First-principles data

At the GGA-PBE level, tetragonal CdHgSe2 (space group #115) (-0.5% biaxial strain in the (001) plane) shows a relative change in the (001) interplanar spacing of 0.721 %.
At the DFT-LDA level, rhombohedral ZrHf2Nb2N5 (space group #160) shows an electronic DOS in a window of about ±0.2 eV centered on the Fermi energy of 0.360 states/eV per atom.